First-principles data

TiO2 (anatase, 16 f.u.) with Pb on 1 of the Ti sites and F on 2 of the O sites (most stable configuration found, cell and ions fully relaxed, P-4m2 symmetry) was studied in r2SCAN+rVV10 (remark: not checked against measurements), where its mean bond distance around Ti equals 1.936 Å, its shortest Ti–ligand distance equals 1.809 Å, its effective coordination number of Ti equals 5.8, its max. Ti displacement from ideal site equals 0.23 Å, its mean bond distance around Pb equals 2.433 Å and its shortest Pb–ligand distance equals 2.433 Å.
Within r2SCAN+rVV10, α-PbO2-type TiO2 with 4 Sb for Ti and 1 Ti vacancy in 12 formula units (lowest-energy config. found, stress σ = 0, s.g. P1) (remark: not checked against measurements; the α-PbO2-type cell's phonons weren't tested) is found to have a mean bond distance around Ti of 1.926 Å, an effective coordination number of Ti of 5.1, a mean bond distance around Sb of 1.980 Å and an effective coordination number of Sb of 5.9.
(Zn + W)-doped rutile TiO2 (16-f.u. cell, Ti sites substituted with 1 Zn and 1 W) (putative ground state (lowest found), stress-free, Fmm2) was studied in r2SCAN+rVV10 (remark: not checked against measurements), where its mean bond distance around Ti equals 1.952 Å, its shortest Ti–ligand distance equals 1.843 Å, its effective coordination number of Ti equals 5.9, its max. Ti displacement from ideal site equals 0.10 Å, its mean bond distance around W equals 1.910 Å and its shortest W–ligand distance equals 1.857 Å.
Within r2SCAN+rVV10, a perovskite cell of 8 CaTiO3 units with co-substitution of 6 Ca by Ba and 6 Ti by Zr (one SQS supercell relaxed to zero stress, P1 symmetry) (remark: not checked against measurements) is found to have a mean bond distance around Ti of 1.939 Å, a shortest Ti–ligand distance of 1.804 Å, an effective coordination number of Ti of 4.9, a max. Ti displacement from ideal site of 0.22 Å and a max. O displacement from ideal site of 0.50 Å.